Simulation summary

tin disulfide (SnS2) (space group R-3m, #166) | rVV10 | volume: 23.6 Å^3/atom